Simulation summary

formula, symmetry, theory, remark, result
monoclinic P5TeY6, No. 12, r2SCAN, -, closest Y–P contact distance 2.74 Å; closest Y–Te contact distance 3.03 Å
orthorhombic Ag4Ca3Sr3, No. 38, r2SCAN, -, Re εr at 633 nm wavelength -9.7; imaginary part of the dielectric function at 633 nm 6.7
PuRuB4, Cmmm, r2SCAN, -, maximum ρλ over the transport axes 90.9 ×10⁻¹⁶ Ω m²
Ag2Al2Se3S, C2, r2SCAN, -, conduction-band effective mass 0.19 m_e
cubic CoInIrSc, No. 216, r2SCAN, "metallic, and in good metals electrons carry most of the heat", K/G 2.16; speed of longitudinal sound waves 4.70 km/s; sound velocity vT (shear mode) 2.52 km/s; average speed of sound 2.81 km/s; Debye temperature 332 K; theoretical minimum κL 0.85 W m-1 K-1
monoclinic C15H12ClNO2, No. 5, r2SCAN+rVV10, -, avg. Bader charge (C) 0.19 e; avg. Bader charge (H) 0.10 e; avg. Bader charge (O) -1.22 e; avg. Bader charge (N) -1.35 e; avg. Bader charge (Cl) -0.26 e
tetragonal Ag3AuHf4, No. 99, r2SCAN, -, mean Hf Bader volume 17.9 Å^3; mean Ag Bader volume 19.9 Å^3; mean Au Bader volume 23.1 Å^3
orthorhombic IrRu5V2, No. 38, r2SCAN, -, DOS at EF 1.04 per eV per atom